First-principles data

DFT-HSE06 run on Rb₂Bi₄Se₇ [P2₁/m, no. 11] finished: calculated energy band gap = 1.19 eV
DFT-HSE06 run on Ca3Bi2Te6 [R-3m] finished: calculated energy band gap = 1.35 eV
DD-r2SCANH with spin-orbit coupling run on zinc-blende ZnS [F-43m] finished: calculated energy band gap = 3.91 eV; vs lab value: band gap 3.66 eV (β)
DFT-r2SCAN run on Sc₄GaS₃ [I4/mmm, no. 139] finished: calculated energy band gap = 0.00 eV
DFT-HSE06 run on CdAlON [Pmc2₁, no. 26] finished: calculated energy band gap = 0.68 eV
an optimally tuned hybrid with spin-orbit coupling run on Rb₃CuO₂ [P2₁/c, no. 14] finished: calculated energy band gap = 4.08 eV
HSEsol run on α-V2O5 [Pmmn] finished: calculated energy band gap = 3.60 eV; vs lab value: band gap 2.23 eV
an optimally tuned hybrid with spin-orbit coupling run on Ag₂MgGeS₄ [I4̄, no. 82] finished: calculated energy band gap = 2.92 eV
DFT-r2SCAN run on ordered ZnTe₀.₂₅Se₀.₅S₀.₂₅ [I4̄2m, no. 121] finished: calculated energy band gap = 1.88 eV
DFT-r2SCAN run on Gd₂Co₃Ga₉ [Cmcm, no. 63] finished: calculated energy band gap = 0.00 eV
r2SCANh run on ZnMoO₄ [P2/c, no. 13] finished: calculated energy band gap = 3.40 eV; vs lab value: band gap 3.22 eV (wolframite)
DD-r2SCANH with spin-orbit coupling run on chalcopyrite MgSnAs₂ finished: calculated energy band gap = 1.34 eV